Computed values

* CuPdS2 (Pmna, no. 53): r2SCAN+rVV10 theoretical band gap Eg 0.00 eV